{"compound": "Si3C2Ge", "space_group": "Cm", "system": "-0.75% biaxial strain in the (001) plane", "method": "PBEsol", "lattice constant a [Å]": 17.25, "lattice constant b [Å]": 3.209, "lattice constant c [Å]": 5.933, "density [g/cm³]": 3.844, "mean distance to the nearest neighbour [Å]": 1.964, "shortest distance from C to its first shell of neighbours [Å]": 1.871}
{"compound": "Al1 Co1 Ir1 Nb1", "space_group": "No. 131", "method": "r2SCAN", "volume [Å³/atom]": 14.4}
{"compound": "Ag1 Ba1 Fe1 Na1 O8 V2", "space_group": "No. 156", "system": "under biaxial strain of +2% in the (0001) plane, other dimensions fixed", "method": "PBEsol", "remark": "doubtful: a missing or small moment may come from starting with too little spin, or none", "calculated band gap [eV]": 0.73}
{"compound": "Nb1 Pt2 Se4 Te2", "space_group": "No. 8", "method": "r2SCAN+rVV10", "remark": "doubtful: the average over energy may be far from the value at the Fermi level itself, and can even change the other way", "density of states within about 0.2 eV of the Fermi level [states/eV per atom]": 0.466}